CsMn4AsTe3 [Cmcm, no. 63] / r²SCAN+rVV10 / largest atomic moment 4.04 μB / magnetisation 0.00 T / lead of parallel spins over the best other order -371 meV per magnetic atom